First-principles data

tetragonal Co3NiCu3 (space group I4mm); r2SCAN meta-GGA; magnetization M 0.9 μB/atom
hexagonal YAuO2 (space group P6_3/mmc), La dopant on an Y site, site fraction 1/8; GGA-PBEsol; substitution energy E_sub 0.5 eV